Computed values

Calculations on SrNiGe2 in Cmmm with SG4 yield a mean density of states in a window of roughly ±0.2 eV centred on E$_F$ of 0.508 states/eV per atom.